compound; case; theory; remark; result
transformation of SiF3(SbH2) plus H2O into SiF3(OH) plus SbH3 under aqueous conditions; undissociated molecules at 1 mol/L in pure water, no explicit solvent; PBE0-D3(BJ)/SMD//B3LYP-D4; checked against only a few measurements; Gibbs energy of reaction at 25 °C -71.0 kJ/mol
silicon-I; pair made of a substitutional carbon impurity and a substitutional sulfur impurity, net spin 1 μB at charge +1 and 0 μB at charge 0; DD-r2SCAN + one-dimensional multiphonon theory with HSE06 coupling; "from an extrapolated curve; other routes probably dominate; such values missed their lab check badly, and real capture can be far faster"; direct multiphonon capture cross-section at 300 K (hole capture at charge 0) 1.1e-16 cm²